First-principles data

According to EAM (force field), the (10-11) face of Ag2Al3 (space group R-3m) (5.1 Å film) has a surface energy of 1.1 J/m2.

According to LDA, Al substituting for In in U2Ni2In (space group P4/mbm) (1 in 6) has a density of states within about 0.4 eV of the Fermi level of 2.576 states/eV per atom, a net spin moment of the cell of 11.78 μB and a largest spin moment on one atom of 0.898 μB.

At the OFR2 level, the neutral point defect C(i) in V3Pd2 (space group I4/mmm) (25-atom cell, from the pure elements) (remark: doubtful: it includes the strain energy of another functional's geometry) shows a defect formation energy of -0.4 eV.

At the PBEsol+DMFT level, BaCaMn2O5 (space group P4/mmm) (remark: not the ground state) shows a largest lasting moment of a d shell in the paramagnet of 3.837 μB and a largest instantaneous moment of a d shell of 3.931 μB.